DFT results

Task: estimate the HSE06 result for MoNi2Ru (P4/mmm).
Answer: lowest optical phonon at the zone centre (negative if imaginary) 121.0 cm⁻¹

Task: estimate the r2SCAN-L result for Ta3VCr8 (No. 115).
Answer: formation energy -0.03 eV/atom

Task: estimate the r2SCAN+rVV10 result for InGaBAs3 (No. 8) (remark: doubtful: it includes the strain energy of another functional's geometry).
Answer: formation energy -0.15 eV/atom

Q: What does r2SCAN give for EuMn2Bi2 (No. 164) (remark: not the ground state)?
A: The lowest optical phonon at the zone centre (negative if imaginary) is 48.79 cm⁻¹.